We ran PBEsol on intergranular diffusion of cobalt along the Σ5(210)[001] symmetrical tilt boundary of bcc niobium (remark: the same calculation in r2SCAN missed its lab check; may depend on the cell's width) and found that its Co interstitial(cy) migration barrier along [12̄0] is 2.53 eV.